Simulation summary

Q: What does DFT (r2SCAN) give for Mn₂Fe₂Ni [I4mm, #107] (+1% strain applied along the [001] axis) (remark: without LO-TO splitting)?
A: The highest phonon wavenumber at q = 0 (without LO–TO splitting) is 297 cm⁻¹.